r2SCAN+rVV10 gives the 119Sn Mössbauer spectrum of CsKSn2Bi2 (space group P3m1) a mean isomer shift against CaSnO3 or SnO2 of 2.48 mm/s.
r2SCAN predicts that tetragonal HfTi2Ni4Sb4 (space group #121) has a quadrupole coupling size (Ti) of 1.21 MHz, a highest NQR line (Ti) of 0.259 MHz, a field gradient Vzz (Ni) of -3.17 ×10²¹ V/m², a field gradient's asymmetry (Ni) of 0.62, a quadrupole coupling size (Ni) of 12.4 MHz and a highest NQR line (Ni) of 6.60 MHz.
r2SCAN gives tetragonal Li2EuGeSe4 (space group #121) a nearest neighbours (Ge–Se) of 2.36 Å, a nearest neighbours (Li–Se) of 2.57 Å and a nearest neighbours (Eu–Se) of 3.23 Å.
r2SCAN+U predicts that Dy2Cu(SO4)2(TeO3)2 (space group P-1) (remark: 4f levels left out) has an energy above hull of 0.0 meV/atom, a density of 5.54 g/cm³, a net moment without 4f moments of 0.00 μB per formula unit and a formation energy with spin-orbit coupling of -2.092 eV/atom.
r2SCAN predicts that orthorhombic BaSr2Ga4 (space group #71) has a shear modulus of 21.0 GPa, a Young's modulus of 52.7 GPa, a Poisson ratio of 0.25, a density of 4.63 g/cm³, a hydrostatic bulk modulus of 35.3 GPa and a universal anisotropy index of 0.31.
r2SCAN gives monoclinic VSiP (space group #12) (remark: metallic, and in good metals electrons carry most of the heat) a bulk over shear modulus of 1.00, a longitudinal sound speed of 9.17 km/s, a transverse sound speed of 6.00 km/s, a mean sound speed of 6.57 km/s, a Debye temperature of 849 K and a minimum lattice thermal conductivity of 2.2 W/(m K).
r2SCAN predicts that GdAmV2O8 (space group I-4m2) has a magnetic moment of 0.00 μB/atom.
r2SCAN predicts that monoclinic Pt3Ga2Sn (space group #11) has a states at the Fermi level of 0.27 per eV per atom.
r2SCAN predicts that CaCuO2 (space group P21/m) has an energy above hull of 99 meV/atom, a cohesive energy of 4.83 eV/atom and a density of 4.54 g/cm³.
HSE06 predicts that monoclinic Ag3PdSc3O8 (space group #12) has a calculated band gap of 2.24 eV.
r2SCAN predicts that tetragonal FeRuS2 (space group #115) has a Neel temperature of 916 K, a mean field temperature of 1510 K, a Curie Weiss temperature of -1190 K, a magnon bandwidth of 492 meV, a fastest magnon speed of 160 km/s and a slowest magnon speed of 59 km/s.
r2SCAN+U predicts that orthorhombic MgNiGeO4 (space group #74) has an electron density of states mass of 0.36 m_e, an effective density of conduction states at 300 K of 5.3e+18 per cm³, a distance to the next conduction band of its spin of 0.65 eV, a hole mass of 2.1 m_e, a hole density of states mass of 4.4 m_e and an effective density of valence states at 300 K of 2.3e+20 per cm³.